Calculated properties

## (2×1) phase of Cl-covered Si(001), reaction GeH4(g) + Cl* → H* + GeH3Cl(g) (exchange with a surface group; the two bonds swap partners) at a surface Si atom, A = 2.36 nm² per surface cell
transition-state theory on ωB97M-V//r2SCAN+rVV10 results
remark: not checked against measurements
log10 of the rate of crossing the barrier in s⁻¹ (from the gas at 1 Torr, per free site, 400 °C): -8.9
log10 of the rate of crossing the barrier in s⁻¹ (from the gas at 1 Torr, per free site, 600 °C): -6.1
log10 of the rate of crossing the barrier in s⁻¹ (from the gas at 1 Torr, per free site, 800 °C): -4.3
log10 of the rate of crossing the barrier in s⁻¹ (from the gas at 1 Torr, per free site, 1000 °C): -3.0